Computed values

| compound | symmetry | system | theory | remark | magnetocrystalline anisotropy per area of the film (positive for an easy axis) [mJ/m²] |
|---|---|---|---|---|---|
| (0001)-oriented hcp Co surface | P6₃/mmc | 13.9 Å slab | DFT (PBEsol) | doubtful | 0.459 |
| (0001)-oriented Fe₂Al surface | P3̄m1 | 12.7 Å slab | DFT (PBEsol) | doubtful | -0.769 |